Computed values

Q: What does DFT-PBEsol give for Y2TaP3O in Immm, No. 71 (remark: without LO-TO splitting)?
A: The highest optical phonon frequency at Γ is 578 cm^-1.

Q: What does PET-MAD-S 1.6 (machine-learned potential) give for MgSn2HgTe4 in P2/m (remark: without LO-TO splitting)?
A: The highest optical phonon frequency at Γ is 178 cm^-1.

Q: What does PET-MAD-S 1.6 (machine-learned potential) give for RbKPb2As2 in P3m1, No. 156 (remark: without LO-TO splitting)?
A: The highest optical phonon frequency at Γ is 182 cm^-1.

Q: What does PET-OMat-S (machine-learned potential) give for CoGa2O6 in Pnnm, No. 58 (remark: without LO-TO splitting)?
A: The highest optical phonon frequency at Γ is 634 cm^-1.

Task: estimate the PET-OMat-S (machine-learned potential) result for FePt2Ni4 in C2/m, No. 12 (remark: without LO-TO splitting).
Answer: highest optical phonon frequency at Γ 259 cm^-1

Task: estimate the PET-OMat-S (machine-learned potential) result for Ta4MgC2As in P-6m2 (remark: without LO-TO splitting).
Answer: highest optical phonon frequency at Γ 652 cm^-1

Task: estimate the PET-OMat-S (machine-learned potential) result for Zn5SSe3Te in R3m, No. 160 (remark: without LO-TO splitting).
Answer: highest optical phonon frequency at Γ 208 cm^-1

Task: estimate the DFT-PBEsol result for Ta11Mo in Immm, No. 71 (remark: without LO-TO splitting).
Answer: highest optical phonon frequency at Γ 198 cm^-1

Task: estimate the DFT-PBEsol result for Fe6IrSi in R-3m (remark: without LO-TO splitting).
Answer: highest optical phonon frequency at Γ 335 cm^-1

Task: estimate the rVV10 result for C8H10N2Se6 in P1 (remark: without LO-TO splitting).
Answer: highest optical phonon frequency at Γ 3124 cm^-1

Task: estimate the DFT-PBEsol result for LaPt2SbAs in P4/nmm, No. 129 (remark: without LO-TO splitting).
Answer: highest optical phonon frequency at Γ 225 cm^-1

Task: estimate the DFT-PBEsol result for B2 NpSe (remark: without LO-TO splitting).
Answer: highest optical phonon frequency at Γ 143 cm^-1

Q: What does MACE-MPA-0 (machine-learned potential) give for Fe5Pt4Mn in Pmmm (remark: without LO-TO splitting)?
A: The highest optical phonon frequency at Γ is 208 cm^-1.

Task: estimate the DFT-PBEsol result for SrZn6 in P4/mmm (remark: without LO-TO splitting).
Answer: highest optical phonon frequency at Γ 200 cm^-1

Q: What does rVV10 give for C13H9NSe in P212121, No. 19 (2 GPa) (remark: without LO-TO splitting)?
A: The highest optical phonon frequency at Γ is 3158 cm^-1.

Q: What does rVV10 give for C34H42N6NiS4 in P-1 (at 0.5 GPa) (remark: doubtful: the cell isn't fully relaxed; without LO-TO splitting)?
A: The highest optical phonon frequency at Γ is 3155 cm^-1.

Task: estimate the DFT-PBEsol result for NaUO4 in R-3m (+1.2% biaxial strain in the (0001) plane) (remark: without LO-TO splitting).
Answer: highest optical phonon frequency at Γ 745 cm^-1

Task: estimate the DFT-HSE06 result for WPdNi2Ge2 in P4mm, No. 99 (remark: without LO-TO splitting).
Answer: highest optical phonon frequency at Γ 293 cm^-1

Q: What does MACE-MPA-0 (machine-learned potential) give for BaCr4InO7 in F-43m, No. 216 (remark: without LO-TO splitting)?
A: The highest optical phonon frequency at Γ is 509 cm^-1.

Task: estimate the PET-OMat-S (machine-learned potential) result for MoCoSi in P4/nmm, No. 129 (remark: without LO-TO splitting).
Answer: highest optical phonon frequency at Γ 422 cm^-1

Task: estimate the SevenNet-0+D3(BJ) (machine-learned potential) result for C6Cl8O4 in P-1 (remark: doubtful: it relaxed to a cell whose proportions differ from the given one's by over 8%; without LO-TO splitting).
Answer: highest optical phonon frequency at Γ 1771 cm^-1

Task: estimate the MACE-MPA-0 (machine-learned potential) result for Cu3GeS4 in Pmn21 (remark: without LO-TO splitting).
Answer: highest optical phonon frequency at Γ 319 cm^-1

Task: estimate the HSE12s result for Rh7Ag in Fm-3m, No. 225 (remark: without LO-TO splitting).
Answer: highest optical phonon frequency at Γ 264 cm^-1

Task: estimate the DFT-PBEsol result for CdPo in F-43m, No. 216 (remark: without LO-TO splitting).
Answer: highest optical phonon frequency at Γ 123 cm^-1